DFT results

## amorphous SiO2 surface bearing 4.1 OH groups per nm², reaction O-H* + Ru(EtCp)2 → O-Ru(EtCp)* + EtCpH (Ru(EtCp)2 = bis(ethylcyclopentadienyl)ruthenium) at a full inhibitor layer of acetic acid (bound by AcOH + OH* → C2H3O2* + H2O; 3.4 per nm²), less one molecule per cell,, 1.45 nm² cell, gas at 10 Pa
transition-state theory on ωB97M-V//r²SCAN+rVV10 results
remark: not checked against measurements; one patch of a glass that a learned potential made; the slab has a lower form; with estimated vibrations
base-10 logarithm of the product desorption rate constant in s⁻¹ at 250 °C: 9.6

## amorphous HfO2 surface bearing 6.7 OH groups per nm², reaction O-H* + HfCl4 → O-HfCl3* + HCl at a full inhibitor layer of FC6H4NH2 (bound by FC6H4NH2 + OH* → C6H5NF* + H2O; 3.3 per nm²), 1.19 nm² cell, gas at 10 Pa
transition-state theory on ωB97M-V//r²SCAN+rVV10 results
remark: not checked against measurements; from a constrained structure, not a true saddle; one patch of a glass that a learned potential made; the top may be a constrained point on the way into the layer; with estimated vibrations
log10 of the site-normalised net rate (s⁻¹) at 150 °C, parallel reactions not considered: 3.9
log10 of the site-normalised net rate (s⁻¹) at 250 °C, parallel reactions not considered: 3.2
log10 of the site-normalised net rate (s⁻¹) at 350 °C, parallel reactions not considered: 2.7

## clean W(110), reaction [C6H5N]H* + SiH3(NiPr2) → [C6H5N]SiH3* + HNiPr2 (SiH3(NiPr2) = (diisopropylamino)silane) at a full inhibitor layer of aniline (bound by aniline → C6H6N* + ½ H2; 2.7 per nm²), 1.48 nm² cell, gas at 10 Pa
transition-state theory on r²SCAN+rVV10 results
remark: not checked against measurements; an unconfirmed saddle; other bonds change too; the true top may be higher; with estimated vibrations
log10(ν / s⁻¹) of the reaction out of the adsorbed state at 250 °C: 13.1
log10 of the forward rate constant from the adsorbed state (s⁻¹) at 250 °C: 8.0

## TiN(111), with a full layer of O in the places of the next N, and H on one O in three, reaction O-H* + Hf(NMe2)4 → O-Hf(NMe2)3* + HNMe2 (Hf(NMe2)4 = tetrakis(dimethylamido)hafnium) at a full inhibitor layer of 3-hexyne (bound by hexyne + H* → C6H11*; 3.1 per nm²), less one molecule per cell,, 1.62 nm² cell
optB88-vdW//r²SCAN+rVV10 results
remark: not checked against measurements; other bonds change too
adsorbed-product state energy with respect to the isolated reactants: 0.08 eV
reaction energy from the separated reactants to the separated products: -1.27 eV

## clean Ru(0001), reaction Ru(tmm)(CO)3 → C7H5O3Ru* + H* (by C-H scission; Ru(tmm)(CO)3 = tricarbonyl(trimethylenemethane)ruthenium) at a full inhibitor layer of pinacolborane (bound by HBpin → BC6H12O2* + ½ H2; 2.5 per nm²), 1.57 nm² cell, gas at 10 Pa
transition-state theory on optB88-vdW//r²SCAN+rVV10 results
remark: not checked against measurements; from a constrained structure, not a true saddle; the inhibitors move aside, over an unknown barrier; the top may be a constrained point on the way into the layer; with estimated vibrations
Arrhenius parameter E_a for the rate constant from the adsorbed state at 250 °C: 1.98 eV
log10 of the forward rate constant from the adsorbed state (s⁻¹) at 250 °C: -7.0
log10 k_r (reverse reaction, k_r in s⁻¹) at 250 °C: 3.3
log10 of the reaction probability at 250 °C: -20.4

## bare CoSi2(111), ending in a Si-Co-Si trilayer, tetrakis(dimethylamido)hafnium adsorbed on a full inhibitor layer of butanethiol (bound by BuSH → C4H9S* + H*; 3.6 per nm²), 1.10 nm² cell, gas at 10 Pa
transition-state theory on optB88-vdW//r²SCAN+rVV10 results
remark: not checked against measurements; with estimated vibrations
log10 of the equilibrium fractional coverage of the molecular (non-dissociated) precursor state at 250 °C, ignoring its reactions: -5.3

## clean Mo(110), reaction Si(OH)(OtBu)3 → Si(OH)(OtBu)2* + OtBu* (Si(OH)(OtBu)3 = tris(tert-butoxy)(hydroxy)silane) at a full inhibitor layer of butanethiol (bound by BuSH → C4H9S* + ½ H2; 5.9 per nm²), less one molecule per cell,, 1.54 nm² cell, gas at 10 Pa
transition-state theory on r²SCAN+rVV10 results
remark: not checked against measurements; a structure isn't fully relaxed; a surface atom is drawn up, over an unknown barrier; from a constrained structure, not a true saddle; the inhibitors move aside, over an unknown barrier; with estimated vibrations
log10(ν / s⁻¹) of the reaction out of the adsorbed state at 250 °C: 11.8
log10 of the forward rate constant from the adsorbed state (s⁻¹) at 250 °C: -71.8

## bare Cu(111), reaction SiH3(NSi2H6) → SiH2(NSi2H6)* + H* at a full inhibitor layer of aniline (bound by aniline → C6H6N* + ½ H2; 5.4 per nm²), less one molecule per cell,, 1.48 nm² cell, gas at 10 Pa
transition-state theory on optB88-vdW//r²SCAN+rVV10 results
remark: not checked against measurements; an unconfirmed saddle; the top may be a constrained point on the way into the layer; with estimated vibrations
Arrhenius parameter E_a for the rate constant from the adsorbed state at 250 °C: 0.84 eV
log10 of the forward rate constant from the adsorbed state (s⁻¹) at 250 °C: 1.8
log10 k_r (reverse reaction, k_r in s⁻¹) at 250 °C: 9.0
log10 of the reaction probability at 250 °C: -10.4

## hydroxylated wurtzite ZnO(0001), with 5.6 bridging OH per nm², reaction O-H* + Ru(EtCp)2 → O-Ru(EtCp)* + EtCpH (Ru(EtCp)2 = bis(ethylcyclopentadienyl)ruthenium) at a full inhibitor layer of butanethiol (bound by BuSH + OH* → C4H9S* + H2O; 5.5 per nm²), less one molecule per cell,, 1.44 nm² cell, gas at 10 Pa
transition-state theory on r²SCAN+rVV10 results
remark: not checked against measurements; from a constrained structure, not a true saddle; the final products' energy is unknown; the polar slab has an unscreened field; with estimated vibrations
log10 of the site-normalised net rate (s⁻¹) at 150 °C, parallel reactions not considered: -48.0
log10 of the site-normalised net rate (s⁻¹) at 250 °C, parallel reactions not considered: -39.1
log10 of the site-normalised net rate (s⁻¹) at 350 °C, parallel reactions not considered: -33.1

## amorphous Si3N4 with 4.3×10¹⁴ cm⁻² NH2 and 4.3×10¹⁴ cm⁻² NH, reaction [C2H5S2]* + Ru(tmm)(CO)3 → [C2H5S2]Ru(tmm)(CO)2* + CO (Ru(tmm)(CO)3 = tricarbonyl(trimethylenemethane)ruthenium) at a full inhibitor layer of 1,2-ethanedithiol (bound by ethanedithiol + NH2* → C2H5S2* + NH3; 3.4 per nm²), less one molecule per cell,, 1.16 nm² cell
HSE06-D3(BJ)//r²SCAN+rVV10 results
remark: not checked against measurements; its edge-sharing tetrahedra may be unusually reactive; one patch of a glass that a learned potential made; the reference layer relaxed to a lower form; the slab has a lower form
adsorbed-product state energy with respect to the isolated reactants: 0.20 eV
reaction energy from the separated reactants to the separated products: 0.36 eV

## hydroxylated hexagonal La2O3(0001), with 10.0 OH per nm², reaction O-H* + HfCp(NMe2)3 → O-Hf(C5H5)(NMe2)2* + HNMe2 (HfCp(NMe2)3 = (cyclopentadienyl)tris(dimethylamido)hafnium), 1.20 nm² cell, gas at 10 Pa
transition-state theory on ωB97M-V//r²SCAN+rVV10 results
remark: r2SCAN+rVV10 missed its lab check on sticking probabilities; the slab has a lower form; the surface has many forms, and lower ones may exist
log10 k_r (reverse reaction, k_r in s⁻¹) at 250 °C: 4.4
log10 of the reaction probability at 250 °C: -0.1

## amorphous Al2O3 surface bearing 7.2 OH groups per nm², reaction O-H* + MoO2(acac)2 → O-MoO2(acac)* + Hacac (MoO2(acac)2 = bis(acetylacetonato)dioxomolybdenum) at a full inhibitor layer of (dimethylamino)trimethylsilane (bound by SiMe3(NMe2) + H* → SiC3H9* + C2H7N; 2.7 per nm²), less one molecule per cell,, 1.11 nm² cell, gas at 10 Pa
transition-state theory on HSE06-D3(BJ)//r²SCAN+rVV10 results
remark: not checked against measurements; one patch of a glass that a learned potential made; the slab has a lower form; with estimated vibrations
log10 k_r (reverse reaction, k_r in s⁻¹) at 250 °C: 0.1
Arrhenius-form activation energy for release of the gaseous product from the surface at 250 °C: 0.71 eV
base-10 logarithm of the product desorption rate constant in s⁻¹ at 250 °C: 11.1
log10 of the reaction probability at 250 °C: -2.1